DFT results

compound; case; theory; remark; result
In substituting for one Ti atom at a depth of 4.2 Å in Al-terminated γ-TiAl(110); hkl relative to the axes of the 4-atom unit cell; rev-vdW-DF2; this method missed its lab check on pure metals; substitution energy (In taken from gaseous InH3 minus 3/2 H2, Ti returned to solid Ti) -1.16 eV
substitutional W at the Ni site 1.7 Å below the Ni/Si-terminated NiSi(111) surface; lattice parameters b < a < c; BEEF-vdW on rescaled rev-vdW-DF2 geometries; the same calculation in rev-vdW-DF2 missed its lab check on pure metals; "substitution energy (W taken from solid W, Ni returned to ferromagnetic solid Ni) 1.75 eV; segregation energy (from the like site 4.0 Å deep, negative if this site is favored) -0.05 eV"
O in place of one Si atom 4.5 Å below the Si-terminated IrSi(011) surface; axes b < a < c; rev-vdW-DF2; this method missed its lab check on pure metals; substitution energy (O taken from gaseous H2O minus H2, Si returned to solid Si) 4.75 eV
Sb in place of one Si atom 3.1 Å below the Si-terminated C54-TiSi2(111) surface; axes a < b < c; r2SCAN+rVV10 on rescaled rev-vdW-DF2 geometries; "the same calculation in rev-vdW-DF2 missed its lab check on pure metals; the clean surface is partly reconstructed"; "substitution energy (Sb taken from gaseous SbH3 minus 3/2 H2, Si returned to solid Si) -0.18 eV; segregation energy (from the like site 4.4 Å deep, negative if this site is favored) -0.03 eV"
Ge in place of one Ru atom 2.1 Å below the Ru(0001) surface; -; BEEF-vdW on rescaled rev-vdW-DF2 geometries; the same calculation in rev-vdW-DF2 missed its lab check on pure metals; "substitution energy (Ge taken from solid Ge, Ru returned to solid Ru) 0.09 eV; segregation energy (from the like site 4.2 Å deep, negative if this site is favored) -0.15 eV"
Pt in place of one Ir atom 3.8 Å below the Ir(100) surface; -; BEEF-vdW on rescaled rev-vdW-DF2 geometries; "the same calculation in rev-vdW-DF2 missed its lab check on pure metals; the real surface reconstructs, unlike this one"; substitution energy (Pt taken from solid Pt, Ir returned to solid Ir) 0.20 eV
Ru in place of one Ni atom in the top plane of the ferromagnetic Ni(111) surface; -; BEEF-vdW on rescaled rev-vdW-DF2 geometries; the same calculation in rev-vdW-DF2 missed its lab check on pure metals; "substitution energy (Ru taken from solid Ru, Ni returned to ferromagnetic solid Ni) 0.49 eV; segregation energy (from the like site 4.0 Å deep, negative if this site is favored) 0.04 eV"
Ga substituting for one Al atom in the outermost atomic layer of Al-terminated θ-CuAl2(001); -; RPBE on rescaled rev-vdW-DF2 geometries; "the same calculation in rev-vdW-DF2 missed its lab check on pure metals; run without spin, though it may be magnetic"; "substitution energy (Ga taken from gaseous GaH3 minus 3/2 H2, Al returned to solid Al) -1.34 eV; segregation energy (from the like site 4.7 Å deep, negative if this site is favored) -0.37 eV"
P in place of one Ta atom 0.8 Å below the Si-terminated TaSi2(10-12) surface; P relaxes off the site; RPBE on rescaled rev-vdW-DF2 geometries; the same calculation in rev-vdW-DF2 missed its lab check on pure metals; substitution energy (P taken from gaseous PH3 minus 3/2 H2, Ta returned to solid Ta) 1.86 eV
Cu_W in a-Ta40W35Si25; mean value over the sites sampled; DFT (r2SCAN); "not checked against measurements; a learned potential made the glass; only 2 sites gave a value"; substitution energy (against bulk Cu and bulk W) 0.19 eV
substitutional Sb at a lattice site 2.2 Å below the stepped Rh(211) surface; -; BEEF-vdW on rescaled rev-vdW-DF2 geometries; the same calculation in rev-vdW-DF2 missed its lab check on pure metals; "substitution energy (Sb taken from gaseous SbH3 minus 3/2 H2, Rh returned to solid Rh) -2.06 eV; segregation energy (from the like site 4.5 Å deep, negative if this site is favored) -0.38 eV"
one As atom filling a single Nb vacancy 3.3 Å beneath the Si-terminated (10-12) facet of NbSi2; -; RPBE on rescaled rev-vdW-DF2 geometries; "the same calculation in rev-vdW-DF2 missed its lab check on pure metals; metastable, as a structure with a displaced host atom lies lower"; substitution energy (As taken from gaseous AsH3 minus 3/2 H2, Nb returned to solid Nb) 3.57 eV
Ru in place of one Sc atom 4.9 Å below the Al/Sc-terminated Al3Sc(111) surface; -; RPBE on rescaled rev-vdW-DF2 geometries; the same calculation in rev-vdW-DF2 missed its lab check on pure metals; substitution energy (Ru taken from solid Ru, Sc returned to solid Sc) 1.38 eV
Ge in place of one Cu atom in the top plane of the Cu(111) surface; -; rev-vdW-DF2; this method missed its lab check on pure metals; "substitution energy (Ge taken from solid Ge, Cu returned to solid Cu) -0.64 eV; segregation energy (from the like site 4.1 Å deep, negative if this site is favored) -0.67 eV"
silver replacing one aluminum atom in the outermost layer of the (110) surface of NiAl terminated by aluminum and nickel; -; rev-vdW-DF2; this method missed its lab check on pure metals; "substitution energy (Ag taken from solid Ag, Al returned to solid Al) 1.29 eV; segregation energy (from the like site 4.2 Å deep, negative if this site is favored) -0.35 eV"
one I atom filling a single Si vacancy 5.4 Å beneath the Sc-terminated (010) facet of ScSi; axes c < a < b; r2SCAN+rVV10 on rescaled rev-vdW-DF2 geometries; the same calculation in rev-vdW-DF2 missed its lab check on pure metals; substitution energy (I taken from gaseous HI minus ½ H2, Si returned to solid Si) 2.21 eV
Al-terminated Al3Ti(110) slab with Br substituted at one Al site 5.4 Å below the surface; -; rev-vdW-DF2; this method missed its lab check on pure metals; substitution energy (Br taken from gaseous HBr minus ½ H2, Al returned to solid Al) 1.80 eV
Hf in place of one Ni atom 3.8 Å below the Si-terminated NiSi2(111) surface; -; BEEF-vdW on rescaled rev-vdW-DF2 geometries; "the same calculation in rev-vdW-DF2 missed its lab check on pure metals; a whole plane shifted sideways, so it may depend on the slab's size; metastable, as a structure with a displaced host atom lies lower"; substitution energy (Hf taken from solid Hf, Ni returned to ferromagnetic solid Ni) 2.48 eV
Al-terminated RuAl(100) slab with Cu substituted at one Al site 5.8 Å below the surface; -; RPBE on rescaled rev-vdW-DF2 geometries; the same calculation in rev-vdW-DF2 missed its lab check on pure metals; substitution energy (Cu taken from solid Cu, Al returned to solid Al) 2.29 eV
Ag_Mo in a-MoN; mean value over the sites sampled; DFT (r2SCAN); "not checked against measurements; a learned potential made the glass"; substitution energy (against bulk Ag and bulk Mo) 2.80 eV
single W dopant replacing a host atom 4.6 Å under the Nb(110) surface; -; rev-vdW-DF2; this method missed its lab check on pure metals; substitution energy (W taken from solid W, Nb returned to solid Nb) -0.12 eV
substitutional Sn at the Co site 3.0 Å below the Co/Si-terminated CoSi(100) surface; -; BEEF-vdW on rescaled rev-vdW-DF2 geometries; "the same calculation in rev-vdW-DF2 missed its lab check on pure metals; the clean slab may be magnetic; metastable, as a structure with a displaced host atom lies over 1 eV lower"; substitution energy (Sn taken from solid α-Sn, Co returned to ferromagnetic solid Co) 4.09 eV
Zn_Si in the topmost plane of tetragonal MoSi2(112) (Si termination); -; r2SCAN+rVV10 on rescaled rev-vdW-DF2 geometries; the same calculation in rev-vdW-DF2 missed its lab check on pure metals; "substitution energy (Zn taken from solid Zn, Si returned to solid Si) 0.15 eV; segregation energy (from the like site 4.4 Å deep, negative if this site is favored) -1.03 eV"
Na_Ta in a-TaN; mean value over the sites sampled; DFT (r2SCAN); "not checked against measurements; a learned potential made the glass"; substitution energy (against bulk Na and bulk Ta) 1.35 eV